1. Zr₆AlGa₂N₃ (C2/m): r²SCAN+SOC calculated band gap 0.00 eV